Simulation summary

formula  system  method  remark  max. C depth relative to the highest host atom (positive below, negative above) [Å]  minimum over time of the distance from the projectile to the nearest N atom [Å]  minimum over time of the distance from the projectile to the nearest Si atom [Å]  max. recoil energy (target Si atoms) [eV]  max. recoil energy (target N atoms) [eV]
reconstructed bare β-Si₃N₄(0001)  one impact of a neutral 25 eV C atom, perpendicular impact, aimed 1.78 Å laterally from a N atom lying 0.8 Å beneath the top and 0.46 Å from a Si atom 1.9 Å beneath the top, 0 K slab  r²SCAN molecular dynamics  one trajectory, not a mean  0.89  1.07  1.18  13.40  7.96